Calculated properties

Ca2Cu3 (space group Immm)
functional: DFT-r2SCAN
average DOS within approximately ±0.2 eV of the Fermi level: 0.496 states/eV per atom
direction-averaged ωp: 4.917 eV
ρ × λ (directional average): 13.26 10⁻¹⁶ Ω m²

ZrGe (space group P63/mmc)
functional: DFT-HSE06
average DOS within approximately ±0.2 eV of the Fermi level: 0.120 states/eV per atom

CuNi3In4 (space group Im-3m)
functional: DFT (LDA)
average DOS within approximately ±0.2 eV of the Fermi level: 0.344 states/eV per atom

Zn8AgAu (space group P2/m)
functional: PBEsol+SOC
average DOS within approximately ±0.2 eV of the Fermi level: 0.302 states/eV per atom

TaTi3CN (space group Cm)
functional: OFR2
average DOS within approximately ±0.2 eV of the Fermi level: 0.736 states/eV per atom

MgCoSb (space group F-43m)
functional: mBEEF
average DOS within approximately ±0.2 eV of the Fermi level: 0.815 states/eV per atom
avg. Fermi velocity vF: 4.885 10⁵ m/s

Nb2Pt (space group I4/mcm), on the lattice of Nb2Co
functional: DFT-r2SCAN
average DOS within approximately ±0.2 eV of the Fermi level: 0.874 states/eV per atom
direction-averaged ωp: 4.047 eV
basal-plane Drude plasma energy ħω_p: 3.974 eV
intraband plasma energy for polarisation parallel to the c axis: 4.189 eV
ρ × λ (directional average): 10.42 10⁻¹⁶ Ω m²
basal-plane ρλ: 10.68 10⁻¹⁶ Ω m²

Hf2InC MAX phase
functional: TPSS
average DOS within approximately ±0.2 eV of the Fermi level: 0.244 states/eV per atom